1. Ta4Ir5Al [P2/m, #10]: r2SCAN E_form -0.7 eV atom⁻¹
2. Cs3Ga2AsSe3 [Pnma, #62]: r2SCAN+rVV10 K_0 20 GPa
3. LaPa3N4 [Cmmm], (100) surface: r2SCAN surface energy γ 1.4 J m-2
4. Ba16Pt8O23Se [Amm2, #38], (011) surface: r2SCAN (remark: may be polar) surface energy γ 0.7 J m-2